Simulation summary

We ran r²SCAN on H interstitial in 2:1:3 (In:Ga:Zn) amorphous In-Ga-Zn oxide (number of atoms: 162, sample index: 4) (remark: a learned potential made the glass; not checked against measurements; the RPA puts such levels lower in energy) and found that its E_CBM − ε(+1/-1) for the lowest-energy site at each q (hydride only at q = -1) is -1.20 eV. We ran HSE06-D3(BJ)//r²SCAN+rVV10 on the reaction Mg(C5H5)2(g) + H* → MgC5H5* + C5H6(g) (exchange with a surface group; the molecule's C atom bonds to the surface group's H atom, and the rest of the molecule stays on the surface) at a surface N atom on hydrogen-covered GaN(000-1) (3/4 ML H, 1.05 nm² supercell) (remark: not checked against measurements; a lower path may exist) and found that its transition-state energy relative to an intermediate is 1.58 eV, its TS energy vs. separated reactants is 0.23 eV and its barrier for the back reaction out of an intermediate is 0.72 eV. We ran DFT-LDA on polar orthorhombic (Pca21) Hf0.5Zr0.5O2 with Y on 6.25% of the cation sites and compensating vacancies on 1.56% of the O sites ((111) film at -2% biaxial strain, one quasi-random Hf15Zr15Y2O63 cell) (remark: not checked against measurements) and found that its mean static dielectric constant at fixed strain is 22.3, its static dielectric constant normal to the film at fixed strain is 22.7, its tr(ε_∞)/3 is 5.25, its static dielectric constant along the long a axis at fixed strain is 19.1, its clamped static relative permittivity along b is 23.3 and its static dielectric constant along the polar c axis at fixed strain is 24.5. We ran r²SCAN+rVV10 on a freestanding AlN thin film with (110) surfaces and 12 cation layers derived from the Fm-3m rocksalt structure (uncovered surfaces) (remark: the same calculation in HSE06 missed its lab check; the k-mesh can miss a band edge) and found that its E_vac − E_VBM(bulk) averaged over both surfaces is 5.57 eV.